First-principles data

| Crystal | Symmetry | Theory | ΔHf [eV/atom] |
|---|---|---|---|
| VAu7 | I4/mmm | SevenNet-l3i5 (machine-learned potential) | 0.02 |